Relaxed structures from a DFT study of these cases:
- C on O's site with added H near the interface of amorphous HfO2 on amorphous InGaZnO4
- C on O's site near the interface of amorphous HfO2 on amorphous InGaZnO4

They can include metastable forms and reference structures, such as a clean host or a free molecule. Learned potentials proposed many of the starting structures, and made any amorphous part.

A periodic cell (CGa20HHf40In20O159Zn20, charge +7), relaxed in r2SCAN:
261
Lattice="11 0 0 0 11 0 0 0 26.3517" pbc="T T T"
O 7.813 1.122 0.01
O 5.841 8.548 0.036
In 1.592 9.395 0.128
O 5.053 0.231 0.465
Ga 0.736 4.357 0.611
O 3.253 8.224 0.621
In 9.567 2.077 0.818
O 10.242 5.708 0.757
Zn 4.973 2.158 0.967
O 0.002 8.066 1.01
O 7.095 5.604 1.324
O 7.551 9.827 1.45
Zn 6.812 7.606 1.487
O 4.104 5.022 1.74
In 9.579 9.588 1.717
In 4.691 9.652 1.729
O 0.601 10.373 1.77
Zn 7.057 0.696 1.897
In 1.844 1.05 1.888
O 0.564 2.748 1.857
Ga 8.809 5.587 1.998
O 1.46 5.312 2.062
Zn 5.848 4.467 2.307
Ga 0.358 6.812 2.317
O 3.544 2.15 2.361
O 6.346 2.571 2.366
In 3.365 6.831 2.363
O 8.587 7.475 2.362
O 9.159 3.819 2.508
O 9.046 1.05 2.665
O 5.194 7.875 2.73
Zn 2.947 3.926 2.814
O 3.058 10.374 2.856
O 1.69 7.812 3.11
O 5.81 10.899 3.329
Zn 7.909 2.669 3.468
In 0.045 4.012 3.534
Ga 1.381 9.601 3.491
Zn 4.19 0.924 3.749
O 10.269 6.026 3.654
O 10.299 9.35 3.83
O 6.205 5.359 3.964
O 1.147 0.531 4.121
In 10.13 0.425 4.431
In 9.119 7.704 4.425
O 1.896 3.894 4.481
In 5.678 7.239 4.678
Ga 6.792 10.343 4.721
O 3.591 6.594 4.786
O 7.249 8.581 4.852
O 8.278 0.352 5.246
O 10.35 2.788 5.296
O 7.547 3.232 5.3
Ga 6.218 4.473 5.528
O 1.683 9.084 5.506
O 3.894 0.893 5.607
H 0.223 2.681 5.707
In 2.754 4.95 5.998
Ga 2.902 7.835 6.026
In 2.018 0.191 6.062
O 4.617 4.032 6.296
O 6.775 6.058 6.411
Ga 8.937 3.239 6.46
O 9.601 7.446 6.476
O 6.192 10.809 6.476
O 4.714 8.189 6.605
O 10.963 10.885 6.59
Zn 10.99 8.819 6.742
Zn 4.242 2.22 6.88
Ga 7.896 0.305 7.048
O 2.034 2.17 7.129
O 2.146 6.62 7.186
Ga 8.399 6.363 7.38
Ga 4.877 9.897 7.378
O 8.52 1.922 7.683
O 8.889 4.592 7.706
O 3.106 10.227 7.685
C 1.253 2.939 7.782
O 1.521 4.194 7.8
Zn 5.465 6.713 7.752
O 8.783 10.22 8.195
O 0.174 2.478 8.319
In 10.673 0.225 8.615
O 4.758 2.372 8.726
O 0.546 9.119 8.724
O 7.364 7.098 8.752
Zn 1.469 5.986 8.901
O 5.783 10.019 8.984
O 4.792 5.732 9.178
In 8.22 3.208 9.324
Ga 2.315 9.687 9.277
In 7.623 9.036 9.409
Zn 5.766 0.918 9.537
Ga 4.966 3.979 9.607
O 10.591 6.508 9.768
O 1.762 0.298 9.966
O 3.541 8.513 9.971
Ga 10.792 8.284 10.245
O 6.744 4.286 10.266
O 7.341 1.584 10.363
Zn 0.039 2.675 10.399
O 10.194 0.94 10.494
O 1.812 3.127 10.589
O 2.233 5.917 10.669
In 6.371 6.38 10.673
O 9.517 3.757 10.843
O 9.207 9.092 10.811
Ga 4.843 9.499 10.945
In 3.233 1.65 11.025
O 4.798 0.313 11.108
O 6.43 8.513 11.117
Ga 9.78 5.573 11.154
O 4.552 3.367 11.344
O 1.24 8.536 11.374
Ga 2.906 7.446 11.527
In 8.553 0.445 11.635
Zn 0.805 0.318 11.748
Ga 1.765 4.53 11.765
O 8.252 6.372 11.758
Zn 6.537 3.005 11.943
O 4.608 6.413 11.981
O 0.09 4.979 12.458
O 3.902 8.904 12.532
O 2.477 0.739 12.773
Ga 4.33 4.789 12.845
In 8.418 8.48 12.772
O 10.667 10.15 12.778
O 7.951 2.068 12.983
O 0.232 1.903 13.167
O 2.717 3.862 13.208
Ga 0.754 8.677 13.195
In 9.685 3.186 13.323
O 7.783 10.477 13.257
O 6.071 4.343 13.383
O 1.897 6.937 13.408
Zn 5.269 7.826 13.468
O 10.244 7.639 13.582
Zn 7.439 5.784 13.818
Zn 3.384 10.191 13.917
O 7.032 7.62 13.968
O 9.222 4.99 14.148
Zn 10.537 0.251 14.255
Hf 0.056 6.006 14.326
Hf 2.189 2.029 14.415
O 4.254 5.817 14.644
Hf 7.589 0.949 14.837
O 1.732 9.093 14.75
O 3.528 0.614 15.168
Hf 2.927 7.279 15.218
O 4.496 8.616 15.214
O 6.12 2.421 15.376
O 9.018 2.688 15.456
Hf 5.363 4.325 15.518
O 9.222 0.233 15.625
O 0.938 0.546 15.571
O 0.921 3.034 15.624
O 3.548 3.121 15.751
O 1.552 5.842 15.804
O 6.168 10.891 15.841
O 7.048 5.377 15.871
O 10.109 6.165 16.156
Hf 8.917 4.553 16.309
Hf 4.795 1.419 16.532
Hf 5.819 9.049 16.715
Hf 1.107 9.859 16.741
Hf 10.494 1.709 16.767
O 7.421 7.957 16.882
O 2.297 7.971 17.077
O 10.701 8.401 17.133
Hf 2.003 3.532 17.308
O 10.61 3.914 17.452
O 5.239 4.444 17.486
Hf 0.633 6.641 17.535
O 4.93 7.445 17.755
O 10.637 10.832 17.794
O 2.498 10.412 18.008
O 6.002 1.567 18.124
O 3.53 2.313 18.143
O 8.082 4.603 18.093
Hf 6.575 6.131 18.105
Hf 8.891 8.677 18.105
O 9.154 1.922 18.263
O 1.104 2.002 18.256
O 5.096 9.953 18.422
O 1.987 5.22 18.473
O 7.891 10.33 18.48
Hf 3.467 8.551 18.896
Hf 5.236 3.288 19.207
O 10.494 6.057 19.189
O 7.994 7.193 19.197
Hf 9.675 3.716 19.279
Hf 9.575 0.37 19.531
Hf 2.547 0.889 19.513
O 1.52 7.792 19.514
Hf 6.259 0.234 19.691
O 5.771 5.402 19.784
O 9.891 8.936 19.893
O 4.529 1.323 20.298
O 6.827 2.69 20.267
O 0.496 0.171 20.449
Hf 1.249 5.724 20.354
O 2.9 9.978 20.446
O 9.719 2.111 20.634
O 0.363 3.982 20.621
O 8.622 4.811 20.573
O 4.145 7.664 20.567
O 4.015 3.897 20.699
O 8.001 0.172 20.838
Hf 9.149 6.718 20.852
Hf 0.687 9.156 20.939
O 2.217 2.004 21.221
O 5.88 9.924 21.382
Hf 4.532 5.797 21.484
O 0.057 6.991 21.669
Hf 0.341 2.163 21.774
Hf 7.404 3.758 21.815
O 2.437 5.982 21.94
O 7.832 7.832 21.889
Hf 4.04 9.321 22.138
Hf 4.037 2.363 22.207
Hf 7.781 9.817 22.317
O 6.264 5.324 22.4
O 9.984 9.59 22.447
O 1.969 8.706 22.48
O 3.951 0.305 22.758
O 6.053 2.526 22.908
O 8.709 5.595 22.875
O 8.71 2.824 23.067
O 3.96 4.308 23.094
O 4.884 7.506 23.067
O 0.596 0.795 23.376
O 0.381 3.373 23.42
Hf 1.435 6.997 23.393
Hf 7.08 6.828 23.541
O 8.418 0.143 23.919
O 7.025 8.861 24.037
Hf 9.673 4.338 24.149
O 3.168 2.195 24.227
Hf 10.329 10.43 24.244
Hf 7.31 1.962 24.429
O 10.934 6.048 24.441
O 3.702 9.425 24.442
O 6.023 0.358 24.54
Hf 4.038 0.374 24.807
O 2.816 6.386 24.803
O 0.52 8.656 24.777
Hf 1.125 2.083 24.931
Hf 3.86 4.369 24.995
O 5.462 5.912 25.094
Hf 4.383 7.665 25.145
O 8.232 6.601 25.228
O 8.129 3.658 25.34
O 5.379 3.19 25.746
Hf 10.006 7.318 25.699
Hf 7.186 10.07 25.704
O 10.714 0.801 25.807
O 10.618 3.367 25.829
O 9.194 9.312 25.769
O 2.145 3.747 25.945
Zn 6.784 4.811 25.972
O 2.307 0.455 26.094

A periodic cell (CGa20HHf40In20O159Zn20, charge +7), relaxed in r2SCAN:
261
Lattice="11 0 0 0 11 0 0 0 26.3517" pbc="T T T"
O 7.75 1.093 0.017
O 5.841 8.505 0.043
In 1.577 9.389 0.139
O 5.041 0.164 0.41
Ga 0.773 4.381 0.631
O 3.248 8.23 0.598
In 9.475 2.175 0.783
O 10.239 5.71 0.774
Zn 5.031 2.087 0.932
O 10.965 8.09 1.042
O 7.116 5.618 1.405
Zn 6.838 7.638 1.535
O 7.521 9.79 1.468
O 4.134 5.007 1.585
In 4.67 9.636 1.734
In 9.579 9.702 1.742
O 0.622 10.386 1.751
In 1.833 1.073 1.889
O 0.627 2.831 1.888
Zn 7.111 0.674 1.955
O 1.556 5.435 1.96
Ga 8.848 5.574 2.055
O 3.574 2.144 2.288
O 6.375 2.536 2.347
Zn 5.832 4.427 2.257
Ga 0.36 6.817 2.333
In 3.342 6.803 2.295
O 8.607 7.47 2.403
O 9.106 0.945 2.546
O 9.13 3.761 2.483
Zn 2.944 3.931 2.688
O 5.171 7.843 2.722
O 3.057 10.386 2.858
O 1.69 7.836 3.116
O 5.768 10.881 3.302
Zn 7.863 2.739 3.537
Ga 1.357 9.623 3.485
In 0.018 3.898 3.649
O 10.271 5.96 3.64
Zn 4.177 0.948 3.73
O 10.3 9.405 3.855
O 6.01 5.222 3.994
O 1.146 0.541 4.081
In 10.116 0.563 4.44
O 1.967 3.938 4.386
In 9.147 7.736 4.419
In 5.653 7.164 4.649
Ga 6.743 10.259 4.663
O 3.561 6.61 4.779
O 7.213 8.515 4.851
O 10.195 2.677 5.135
O 8.207 0.291 5.155
O 7.387 3.114 5.398
O 1.673 9.118 5.518
O 3.8 1.085 5.568
Ga 6.137 4.42 5.594
In 2.723 4.965 5.949
In 1.985 0.263 6.018
Ga 2.878 7.846 6.005
Ga 8.971 3.192 6.344
O 6.766 6.04 6.378
O 6.073 10.798 6.403
O 4.568 4.123 6.496
O 9.615 7.441 6.466
O 10.939 10.909 6.535
O 4.688 8.153 6.635
Zn 10.978 8.864 6.694
Ga 7.763 0.329 6.933
Zn 4.217 2.26 6.949
O 2.116 6.63 7.178
Ga 8.394 6.344 7.332
Ga 4.855 9.855 7.389
O 2.106 2.015 7.529
O 8.633 1.832 7.611
O 8.86 4.55 7.617
O 3.083 10.231 7.631
O 1.521 4.154 7.728
Zn 5.45 6.667 7.728
C 1.254 2.911 7.856
O 8.645 10.149 8.024
O 0.112 2.536 8.337
In 10.333 0.354 8.432
O 4.904 2.356 8.747
O 7.385 7.072 8.737
O 0.514 9.254 8.726
Zn 1.46 5.99 8.875
O 5.733 10.026 9.002
H 2.135 0.933 9.211
In 8.288 3.204 9.238
O 4.857 5.728 9.225
Ga 2.314 9.604 9.187
In 7.584 9.028 9.366
Zn 5.873 0.918 9.603
Ga 5.054 3.969 9.591
O 10.612 6.565 9.77
O 2.183 0.336 9.984
O 3.556 8.516 9.965
O 7.612 1.423 10.156
Ga 10.781 8.358 10.217
O 6.836 4.246 10.269
O 10.414 0.846 10.447
Zn 0.094 2.673 10.411
O 1.897 3.047 10.633
O 2.228 5.906 10.656
In 6.403 6.376 10.666
O 9.579 3.768 10.773
O 9.181 9.159 10.767
Ga 4.857 9.532 10.947
Ga 9.81 5.582 11.133
O 6.439 8.51 11.11
O 4.979 0.344 11.232
In 3.448 1.732 11.29
O 1.255 8.599 11.331
O 4.672 3.434 11.373
Ga 2.907 7.449 11.517
In 8.697 0.417 11.607
O 8.279 6.387 11.74
Zn 0.873 0.387 11.783
Ga 1.787 4.509 11.756
Zn 6.651 3.144 11.997
O 4.613 6.439 11.988
O 0.109 4.968 12.461
O 3.896 8.931 12.515
In 8.388 8.486 12.723
O 10.689 10.191 12.748
O 2.5 0.704 12.818
O 7.993 2.079 12.912
Ga 4.347 4.837 12.88
O 0.251 1.908 13.171
O 2.769 3.817 13.18
Ga 0.764 8.698 13.163
O 7.837 10.5 13.232
In 9.712 3.195 13.356
O 6.098 4.41 13.418
O 1.902 6.964 13.374
Zn 5.264 7.852 13.448
O 10.239 7.671 13.528
Zn 7.445 5.838 13.891
O 7.024 7.666 13.97
Zn 3.411 10.149 13.989
O 9.217 5.009 14.14
Zn 10.522 0.223 14.27
Hf 0.029 6.044 14.312
Hf 2.182 2.011 14.474
O 4.231 5.809 14.661
Hf 7.58 0.941 14.802
O 1.705 9.091 14.751
O 3.51 0.596 15.216
Hf 2.908 7.285 15.22
O 4.48 8.626 15.202
O 6.11 2.421 15.347
O 9.014 2.701 15.445
Hf 5.359 4.325 15.539
O 9.203 0.248 15.625
O 0.92 0.545 15.577
O 0.917 3.034 15.643
O 3.541 3.115 15.76
O 1.519 5.863 15.777
O 6.171 10.89 15.819
O 7.042 5.389 15.89
O 10.085 6.187 16.144
Hf 8.915 4.562 16.323
Hf 4.806 1.419 16.544
Hf 5.808 9.052 16.727
Hf 10.477 1.713 16.785
Hf 1.085 9.856 16.76
O 7.409 7.964 16.903
O 2.279 7.968 17.075
O 10.681 8.402 17.156
Hf 1.995 3.527 17.337
O 10.602 3.931 17.455
O 5.237 4.431 17.496
Hf 0.611 6.638 17.542
O 4.915 7.444 17.748
O 10.618 10.842 17.798
O 2.472 10.405 18.021
O 5.997 1.567 18.124
O 8.079 4.613 18.1
Hf 6.568 6.134 18.134
Hf 8.875 8.681 18.139
O 3.519 2.308 18.15
O 9.154 1.935 18.284
O 1.086 2.005 18.266
O 5.081 9.961 18.414
O 1.976 5.229 18.469
O 7.879 10.34 18.497
Hf 3.45 8.547 18.909
Hf 5.217 3.282 19.226
O 10.476 6.06 19.196
O 7.98 7.194 19.224
Hf 9.679 3.729 19.299
Hf 2.538 0.878 19.532
O 1.504 7.793 19.518
Hf 9.566 0.375 19.558
Hf 6.254 0.246 19.717
O 5.756 5.39 19.795
O 9.883 8.968 19.904
O 4.51 1.319 20.297
O 6.809 2.652 20.264
Hf 1.245 5.744 20.369
O 0.486 0.178 20.46
O 2.89 9.972 20.452
O 0.362 3.993 20.615
O 8.598 4.798 20.581
O 4.129 7.65 20.568
O 9.695 2.127 20.672
O 4.003 3.895 20.718
O 7.993 0.18 20.856
Hf 9.138 6.699 20.888
Hf 0.665 9.162 20.972
O 2.201 2.013 21.215
O 5.87 9.926 21.384
Hf 4.522 5.79 21.517
O 0.048 6.997 21.674
Hf 0.335 2.17 21.792
Hf 7.39 3.722 21.819
O 7.832 7.846 21.894
O 2.424 5.977 21.959
Hf 4.032 9.309 22.147
Hf 4.015 2.363 22.226
Hf 7.77 9.836 22.349
O 6.277 5.306 22.399
O 1.962 8.695 22.49
O 9.977 9.605 22.463
O 3.915 0.292 22.742
O 6.016 2.513 22.883
O 8.73 5.615 22.875
O 3.962 4.314 23.125
O 4.898 7.471 23.06
O 8.627 2.862 23.159
O 0.575 0.808 23.384
O 0.337 3.386 23.424
Hf 1.431 6.993 23.432
Hf 7.081 6.828 23.526
O 8.392 0.148 23.935
O 7.01 8.846 24.047
O 3.155 2.183 24.213
Hf 9.661 4.351 24.197
Hf 10.29 10.459 24.276
O 3.722 9.394 24.411
O 5.997 0.339 24.499
Hf 7.197 2.009 24.506
O 10.922 6.064 24.471
Hf 4.011 0.352 24.793
O 2.822 6.38 24.81
O 0.499 8.659 24.793
Hf 1.116 2.089 24.949
Hf 3.908 4.333 25.035
O 5.477 5.877 25.107
O 8.225 6.558 25.236
Hf 4.395 7.645 25.152
O 8.176 3.632 25.489
O 5.441 3.071 25.657
Hf 9.993 7.339 25.738
Hf 7.143 10.071 25.719
O 10.668 0.845 25.815
O 10.66 3.399 25.843
O 9.165 9.316 25.782
O 2.173 3.728 25.95
Zn 6.924 4.962 25.985
O 2.279 0.452 26.068

A periodic cell (CGa20HHf40In20O159Zn20, charge +7), relaxed in r2SCAN:
261
Lattice="11 0 0 0 11 0 0 0 26.3517" pbc="T T T"
O 7.7 1.052 0.022
O 5.851 8.47 0.067
In 1.593 9.364 0.129
O 5.059 0.115 0.397
Ga 0.771 4.426 0.621
O 3.259 8.215 0.603
In 9.383 2.179 0.714
O 10.271 5.713 0.803
Zn 5.114 2.036 0.889
O 10.945 8.088 1.067
O 7.119 5.573 1.399
O 4.168 5.033 1.463
O 7.561 9.742 1.482
Zn 6.854 7.602 1.554
In 4.675 9.604 1.732
In 9.617 9.739 1.733
O 0.661 10.37 1.753
In 1.872 1.038 1.877
Zn 7.135 0.624 1.974
O 0.859 2.925 1.975
O 1.587 5.452 1.998
Ga 8.848 5.54 2.045
O 3.634 2.105 2.233
O 6.413 2.522 2.326
Zn 2.891 3.864 2.34
Zn 5.811 4.401 2.258
In 3.364 6.787 2.296
O 9.178 3.735 2.448
Ga 0.369 6.832 2.369
O 9.13 0.966 2.548
O 8.595 7.38 2.477
O 5.177 7.824 2.743
O 3.089 10.382 2.877
O 1.719 7.846 3.119
O 5.807 10.854 3.307
Zn 7.907 2.698 3.512
Ga 1.384 9.626 3.508
In 0.008 3.888 3.649
Zn 4.247 0.933 3.7
O 10.35 5.93 3.693
O 10.31 9.403 3.846
O 5.902 5.206 3.989
O 1.159 0.56 4.081
In 9.159 7.737 4.449
In 10.137 0.548 4.48
O 2.094 3.829 4.468
H 2.337 2.909 4.711
In 5.654 7.16 4.671
Ga 6.769 10.266 4.701
O 3.536 6.581 4.817
O 7.219 8.52 4.874
O 8.231 0.296 5.196
O 10.246 2.688 5.164
O 7.455 3.163 5.341
O 3.671 1.347 5.431
O 1.705 9.145 5.52
Ga 6.164 4.416 5.579
In 2.006 0.276 6.042
Ga 2.886 7.861 6.022
In 2.806 4.999 6.102
O 6.799 6.044 6.343
Ga 8.99 3.192 6.371
O 6.059 10.859 6.399
O 4.631 4.113 6.545
O 9.635 7.453 6.478
O 4.705 8.158 6.625
O 10.958 10.906 6.552
Zn 0.004 8.859 6.743
Ga 7.786 0.331 6.987
Zn 4.222 2.233 6.975
O 2.106 6.679 7.208
O 2.029 2.169 7.269
Ga 8.419 6.341 7.338
Ga 4.896 9.841 7.409
O 8.55 1.883 7.643
O 8.882 4.563 7.625
O 3.15 10.334 7.633
O 1.422 4.237 7.718
Zn 5.501 6.663 7.732
C 1.188 2.968 7.778
O 8.7 10.204 8.093
O 0.099 2.534 8.315
In 10.507 0.308 8.516
O 7.38 7.074 8.714
O 0.541 9.227 8.722
O 4.773 2.342 8.786
Zn 1.407 6.01 8.898
O 5.823 10.039 8.97
O 4.809 5.742 9.193
Ga 2.328 9.786 9.228
In 8.273 3.228 9.269
In 7.635 9.012 9.384
Zn 5.831 0.916 9.579
Ga 4.998 3.983 9.599
O 10.582 6.566 9.756
O 3.54 8.587 9.936
O 1.878 0.358 10.016
O 6.783 4.286 10.237
Ga 10.807 8.348 10.231
O 7.425 1.599 10.335
Zn 0.087 2.65 10.421
O 10.245 0.913 10.464
O 1.849 3.159 10.582
O 2.218 5.949 10.655
In 6.38 6.378 10.67
O 9.562 3.775 10.798
O 9.203 9.131 10.791
In 3.29 1.673 11.04
Ga 4.852 9.518 10.963
Ga 9.794 5.589 11.137
O 6.434 8.508 11.092
O 4.875 0.327 11.158
O 4.596 3.389 11.349
O 1.242 8.553 11.38
Ga 2.911 7.482 11.476
In 8.606 0.45 11.631
Zn 0.867 0.29 11.729
O 8.263 6.386 11.743
Ga 1.77 4.556 11.76
Zn 6.588 3.034 11.93
O 4.6 6.424 11.965
O 0.091 4.999 12.458
O 3.892 8.903 12.523
O 2.511 0.757 12.789
Ga 4.342 4.796 12.829
In 8.398 8.488 12.753
O 10.684 10.174 12.764
O 7.978 2.081 12.974
O 0.248 1.913 13.152
O 2.727 3.879 13.2
Ga 0.748 8.682 13.201
O 7.796 10.491 13.244
In 9.707 3.199 13.334
O 6.085 4.366 13.379
O 1.867 6.947 13.433
Zn 5.239 7.797 13.478
O 10.224 7.661 13.584
Zn 7.445 5.801 13.826
Zn 3.385 10.192 13.934
O 7.015 7.63 13.954
Zn 10.546 0.265 14.248
O 9.219 5 14.151
Hf 0.046 6.028 14.329
Hf 2.195 2.039 14.417
O 4.259 5.842 14.637
Hf 7.589 0.954 14.825
O 1.718 9.104 14.762
O 3.516 0.618 15.194
Hf 2.91 7.283 15.226
O 4.475 8.632 15.21
O 6.121 2.434 15.36
O 9.018 2.698 15.465
Hf 5.363 4.34 15.509
O 9.223 0.245 15.618
O 0.926 0.551 15.585
O 0.913 3.034 15.623
O 3.546 3.139 15.745
O 1.543 5.838 15.818
O 6.167 10.902 15.839
O 7.046 5.394 15.88
O 10.1 6.179 16.16
Hf 8.914 4.563 16.316
Hf 4.796 1.44 16.525
Hf 5.798 9.062 16.718
Hf 10.486 1.715 16.774
Hf 1.086 9.863 16.753
O 7.41 7.99 16.89
O 2.279 7.974 17.087
O 10.687 8.402 17.156
Hf 1.99 3.543 17.307
O 10.614 3.931 17.455
O 5.243 4.433 17.48
Hf 0.621 6.638 17.548
O 4.914 7.445 17.748
O 10.611 10.835 17.816
O 2.478 10.41 18.02
O 5.982 1.562 18.127
O 3.517 2.323 18.142
O 8.085 4.618 18.101
Hf 6.565 6.136 18.109
Hf 8.88 8.697 18.121
O 9.162 1.95 18.288
O 1.094 2.008 18.26
O 5.086 9.948 18.436
O 1.983 5.222 18.484
O 7.89 10.355 18.513
Hf 3.449 8.549 18.898
Hf 5.213 3.288 19.208
O 10.487 6.038 19.204
O 7.982 7.197 19.196
Hf 9.683 3.749 19.293
Hf 2.532 0.892 19.514
O 1.504 7.785 19.528
Hf 9.549 0.402 19.554
Hf 6.245 0.245 19.71
O 5.749 5.396 19.779
O 9.878 8.889 19.922
O 4.5 1.318 20.297
O 6.805 2.656 20.255
Hf 1.252 5.727 20.37
O 0.454 0.179 20.476
O 2.866 9.97 20.453
O 0.366 3.98 20.635
O 8.604 4.823 20.587
O 4.127 7.656 20.57
O 9.67 2.148 20.686
O 4.002 3.892 20.714
O 7.987 0.172 20.869
Hf 9.148 6.736 20.852
Hf 0.669 9.154 20.962
O 2.192 2.003 21.222
O 5.861 9.922 21.396
Hf 4.534 5.789 21.501
O 0.056 6.98 21.69
Hf 0.324 2.163 21.793
Hf 7.41 3.715 21.801
O 7.824 7.831 21.897
O 2.436 5.969 21.961
Hf 4.023 9.295 22.131
Hf 4.009 2.36 22.213
Hf 7.753 9.82 22.349
O 6.288 5.292 22.383
O 1.954 8.688 22.496
O 9.965 9.591 22.476
O 3.896 0.284 22.741
O 6.019 2.495 22.871
O 8.738 5.594 22.904
O 3.971 4.306 23.122
O 4.896 7.461 23.053
O 8.622 2.858 23.173
O 0.572 0.804 23.404
O 0.331 3.372 23.448
Hf 1.436 6.978 23.419
Hf 7.095 6.793 23.532
O 8.384 0.138 23.94
O 7.009 8.814 24.063
O 3.157 2.184 24.23
Hf 9.664 4.344 24.211
Hf 10.285 10.447 24.271
O 3.715 9.375 24.419
O 5.991 0.309 24.481
Hf 7.187 1.977 24.475
O 10.947 6.044 24.501
Hf 4.006 0.334 24.775
O 2.843 6.366 24.811
O 0.501 8.65 24.802
Hf 1.118 2.081 24.962
Hf 3.919 4.335 25.029
O 5.517 5.867 25.071
Hf 4.414 7.628 25.136
O 8.25 6.518 25.257
O 8.204 3.571 25.53
O 5.473 3.073 25.64
Hf 10.001 7.335 25.742
Hf 7.133 10.039 25.722
O 10.649 0.846 25.836
O 9.166 9.306 25.778
O 10.681 3.387 25.89
O 2.185 3.743 25.972
Zn 6.912 4.902 25.985
O 2.277 0.438 26.065
